formula, system, method, remark, result
HCl* decomposition into Cl* and H* on the Si-terminated (111) surface of CoSi₂ precovered with 5.4 N atoms per nm², 1.12 nm² cell, rev-vdW-DF2, "this method missed its lab check on clean surfaces' barriers; the surface itself rearranges; the layer rearranges into a lower form than its reference; an adsorbed state may be short-lived; only a state on top of the layer, and a chemisorbed one may have been missed; counts from the reactant's rearranged layer; may include a further rebuilding of the surface; the layer is metastable", activation barrier relative to the adsorbed reactant 0.18 eV
the reaction Ru(C2H5)Cp(CO)2* → Ru(C2H5)(CO)2* + (Cp)* on Ru(0001) precovered with 5.0 C2H5 per nm², 1.59 nm² cell, RPBE//rev-vdW-DF2, "the layer rearranges into a higher form than its reference, and a lower one may exist; the search may have missed a lower arrangement of the layer; only an estimate, as no saddle converged; the reactant is unbound in this method, so this means little", activation barrier relative to the adsorbed reactant 1.00 eV
Ir(CH₂CHCH₂)₃* dissociation to Ir(CH₂CHCH₂)₂(CH₂CHCH)* + H* at the (111) surface of iridium, -, optB88-vdW//rev-vdW-DF2, the same calculation in rev-vdW-DF2 missed its lab check, activation barrier relative to the adsorbed reactant 0.28 eV; transition-state energy relative to the gas-phase reactant -1.13 eV
H₂O* → OH* + H* on Rh(111) already carrying 11.9 × 10¹⁴ F adatoms/cm², 1.01 nm² cell, r2SCAN+rVV10//rev-vdW-DF2, the same calculation in rev-vdW-DF2 missed its lab check on clean surfaces' barriers; the slab's lower magnetic state isn't used, "activation barrier relative to the adsorbed reactant 2.66 eV; reverse reaction barrier with respect to separately adsorbed products 0.60 eV; transition-state energy relative to the gas-phase reactant 0.96 eV; transition-state energy relative to that on the clean surface, both referenced to the gas phase 0.64 eV"